At the r²SCAN+U level, Y<sub>3</sub>FeO<sub>6</sub> (Cmc2<sub>1</sub>, no. 36) shows a net spin moment of 0.50 μB per atom.

According to r2SCAN, MgFe<sub>6</sub>P<sub>4</sub> (P-6m2, no. 187) has an absorptive part of the interband relative permittivity at 0.5 eV of 60, an absorptive part of the interband relative permittivity at 0.75 eV of 45, an absorptive part of the interband relative permittivity at 1 eV of 42, an absorptive part of the interband relative permittivity at 1.25 eV of 31, an absorptive part of the interband relative permittivity at 1.5 eV of 22 and an absorptive part of the interband relative permittivity at 2 eV of 18.

According to r2SCAN, ZrTiSn (P4/nmm, no. 129) has a net spin moment of 0.35 μB per atom.

At the r2SCAN level, Sc3WMn8 (P1) shows an elastic stiffness constant C<sub>45</sub> of 1.7 GPa, an elastic stiffness constant C<sub>46</sub> of 0.0 GPa and an elastic stiffness constant C<sub>56</sub> of 3.5 GPa.

At the r²SCAN+U shifted to the HSE06 gap level, Li<sub>3</sub>Nb<sub>2</sub>VO<sub>6</sub> (C2/m, no. 12) shows a static refractive index n(0) of 2.98, a high-frequency relative permittivity of 8.90, a refractive index at 589 nm of 3.62, an optical anisotropy Δn in the long-wavelength limit of 1.575, a birefringence at a wavelength of 589 nm of 3.444 and an energy at which direct absorption first reaches 1 per micrometre of 1.26 eV.

At the r²SCAN with spin–orbit coupling level, W<sub>2</sub>CrRh<sub>9</sub> (P4/mmm, no. 123) shows a magnetic anisotropy constant K of 0.68 MJ/m³, a magnetic anisotropy ΔE of 0.71 meV per magnetic atom and a μ₀M_spin of 0.18 T.

At the HSE06 level, Lu(IO<sub>3</sub>)<sub>3</sub> (P2<sub>1</sub>/c, no. 14) shows a calculated smallest direct gap of 5.19 eV, a calculated band gap in the presence of spin-orbit coupling of 5.06 eV and a calculated direct band gap with SOC of 5.07 eV.

At the HSE06 level, AgTiWO6 (C2/c) shows a largest sphere-integrated Ag moment magnitude of 0.54 Bohr magnetons.

At the r²SCAN+U+rVV10 level, Tl<sub>2</sub>MnBr<sub>4</sub> (P2<sub>1</sub>/m, no. 11) shows a largest sphere-integrated spin magnetic moment of 4.38 Bohr magnetons.

According to r2SCAN, Sc4NiPt3 (Pmmm) has an average Bader volume of Sc of 10.3 Å³, an average Bader volume of Ni of 20.1 Å³ and an average Bader volume of Pt of 25.6 Å³.

At the r²SCAN+U+rVV10 level, NaAg<sub>2</sub>CrBr<sub>6</sub> (R3, no. 146) shows an effective DOS N<sub>v</sub> (T = 300 K) of 7.6e+20 per cm³, a VB1–VB2 splitting in the spin channel of the VBM of 0.00 eV and an energy separation between the spin-up and spin-down valence-band maxima of 0.03 eV.

According to r²SCAN+rVV10, SrCaN (P2<sub>1</sub>/m, no. 11) has a ρ × λ (worst axis) of 290 ×10⁻¹⁶ Ω m².